First-principles data

Task: estimate the DFT (r2SCAN) result for a Ga atom (bonded to 4 O; 3.00 Å from the defect) at an O vacancy (charge +2; the missing O was bonded to 1 In, 1 Ga and 1 Zn; nearest metals In at 2.4 Å, Zn at 2.5 Å, Ga at 3.0 Å, Ga at 3.4 Å and Zn at 3.8 Å) in a-InGaZnO4 (low density, 4.75 g/cc) (remark: not checked against measurements; a learned potential made the glass; includes a lasting rearrangement of the glass; without the cell's charged background, about 0.2 eV higher per unit of positive charge; with the core hole its sign may differ).
Answer: initial-state contribution to the Ga 1s binding energy shift from the average over Ga atoms in the defect-free film -0.18 eV and Ga 1s binding energy shift without final-state effects, relative to the same atom in the absence of the defect -0.34 eV